Formula; Space group; Method; Result
cubic ZnMnCr4Te8; F-43m; r2SCAN+rVV10 shifted to the HSE06 gap; "direct optical absorption coefficient α at λ = 589 nm 35 per μm; theoretical maximum power conversion efficiency of a 0.5 μm thick solar cell from direct absorption 3.3 %"
orthorhombic BaCaMgTe3; Cmcm; r2SCAN+rVV10; "distance between the nearest magnesium and tellurium atoms 2.75 Å; distance between the nearest calcium and tellurium atoms 3.16 Å; distance between the nearest barium and tellurium atoms 3.52 Å"
Na4OAt2; I4/mmm; r2SCAN+rVV10; ΔE_f -1.3 eV/atom
tetragonal HfPd5Ag2; I4/mmm; r²SCAN; "ħω_p 3.32 eV; Fermi-surface rms average of v_F 4.53 ×10⁵ m/s; product of electrical resistivity ρ and carrier mean free path λ 26.1 ×10⁻¹⁶ Ω m²; minimum plasma frequency 3.08 eV; largest intraband plasma frequency 3.74 eV; ρλ product along the best axis 24.0 ×10⁻¹⁶ Ω m²"
Pd6Sb2P; P-62m; r²SCAN; "reflectivity at 450 nm 49 %; reflectivity at 550 nm 56 %; reflectivity at 633 nm 58 %; reflectivity at 650 nm 58 %"
tetragonal Rb2NbBr6; I4/mmm; r2SCAN+rVV10; V/N 32 A^3/atom
triclinic C14H21N3OS; P-1; r2SCAN+rVV10; "electron effective mass m* along a direction tilted 13° from the reciprocal axis a* 2.0 mₑ; conduction-band effective mass at 11° to the b direction 6.9 mₑ"
triclinic CuSeO4; P-1; r²SCAN; "electron DOS effective mass 18 mₑ; 300 K effective density of conduction-band states N_C 1.9e+21 cm⁻³; energy offset of the next same-spin conduction band 0.00 eV; hole mass 5.7 mₑ; m_h* (DOS) 4.6 mₑ; effective density of states for holes at T = 300 K 2.4e+20 cm⁻³"
tetragonal LiBBr4; P-42c; r2SCAN+rVV10 shifted to the HSE06 gap; "threshold energy for direct absorption of 1 per micrometer 6.23 eV; calculated excess of the optical onset over the energy gap 0.37 eV; threshold energy for direct absorption of 10 per micrometer 6.74 eV; direct optical absorption coefficient α at λ = 589 nm 0.00 per μm; theoretical maximum power conversion efficiency of a 0.5 μm thick solar cell from direct absorption 0.0 %"
rhombohedral Li2AgBiI6; R3; r2SCAN+rVV10; DOS-weighted average of E − E_VBM over occupied I 5p states -1.77 eV
orthorhombic SiO2; C2221; r2SCAN shifted to the HSE06 gap; "threshold energy for direct absorption of 1 per micrometer 9.21 eV; calculated excess of the optical onset over the energy gap 1.73 eV; threshold energy for direct absorption of 10 per micrometer 9.56 eV; direct optical absorption coefficient α at λ = 589 nm 0.00 per μm; theoretical maximum power conversion efficiency of a 0.5 μm thick solar cell from direct absorption 0.0 %"
monoclinic Tl2CoF4; C2/m; r2SCAN+U; max. atomic-sphere spin moment m_s 2.62 μ_B
monoclinic Li2Sr5Cl12; C2/m; r2SCAN+rVV10; V/N 27 A^3/atom
MnFe2Ir5; Pbam; r²SCAN; ΔE_f -0.2 eV/atom
monoclinic IrHBr4; C2/c; HSE06; calculated energy gap 3.0 eV
monoclinic SrSeO4; P21/c; r2SCAN shifted to the HSE06 gap; "n_b(589 nm) 1.71; principal refractive index at 589 nm (axis nearly normal to the ab plane) 1.72; refractive index at 589 nm in a direction 8° from the a axis 1.76"
MgFe3Rh4; R-3m; r²SCAN; total magnetic moment per atom 1.7 μB per atom
cubic HfMoMn4; F-43m; r²SCAN; "ħω_p 1.69 eV; Fermi-surface rms average of v_F 1.63 ×10⁵ m/s; product of electrical resistivity ρ and carrier mean free path λ 30.9 ×10⁻¹⁶ Ω m²"
orthorhombic Ir3InB2; Pmma; r²SCAN; "mean Bader effective charge Q_B of Ir -0.41 e; mean Bader effective charge Q_B of In 0.76 e; mean Bader effective charge Q_B of B 0.23 e"
monoclinic Gd4CrOS6; Cc; r²SCAN; calculated energy gap 0.5 eV
monoclinic Ag2CuNpO6; C2/m; r2SCAN+U; "site-projected magnetic moment of Ag -0.06 μ_B; site-projected magnetic moment of Cu 0.25 μ_B; site-projected magnetic moment of Np 0.15 μ_B"
triclinic Bi3W2SbO12; P1; r²SCAN; V/N 14 A^3/atom
tetragonal MgPt9In2; P4/mmm; r²SCAN; mean imaginary part of the interband dielectric function from 800 to 2500 nm 33
tetragonal Ag2AuZn; I4/mmm; r²SCAN; "reflectivity at 450 nm 71 %; reflectivity at 550 nm 89 %; reflectivity at 633 nm 92 %; reflectivity at 650 nm 93 %"
AgInSnTe4; I-4; r2SCAN+rVV10; bulk elastic modulus 29 GPa
tetragonal AgSn4; P4/nbm; r²SCAN; bulk elastic modulus 51 GPa
monoclinic La3RhZn; C2/m; r²SCAN; product of resistivity and electron mean free path along the least favourable axis 37.6 ×10⁻¹⁶ Ω m²
Na2HPO4; P21/c; r²SCAN; "Pugh ratio (K/G) 1.81; longitudinal sound velocity v_L 5.73 km s⁻¹; transverse sound velocity 3.24 km s⁻¹; average sound velocity 3.60 km s⁻¹; Debye characteristic temperature 478 K; minimum lattice thermal conductivity κ_min 1.4 W/mK"
monoclinic Ca2Ir2Zn3Sn; Cm; r²SCAN; "V_zz at the Sn nucleus 7.01 ×10²¹ V/m²; Sn quadrupolar asymmetry parameter η_Q 0.76"
orthorhombic PbCoBr4; Cmcm; r2SCAN+U+rVV10 shifted to the HSE06 gap; "n(0) 2.04; optical dielectric constant 4.16; n(589 nm) 2.12; static electronic birefringence 0.091; birefringence at 589 nm 0.104; Abbe no. 16"
monoclinic CsAc(SeO3)2; C2/c; r²SCAN; "number of 4p electrons per selenium atom in filled states 2.1; DOS-weighted average of E − E_VBM over occupied Se 4p states -4.52 eV; number of 2p electrons per oxygen atom in filled states 4.8; DOS-weighted average of E − E_VBM over occupied O 2p states -2.22 eV"
monoclinic TlUGeO5; C2/c; r2SCAN+U shifted to the HSE06 gap; "refractive index at 589 nm in a direction 11° from the a axis 2.04; n_b(589 nm) 2.08; refractive index at 589 nm at 14° to the c axis 2.08"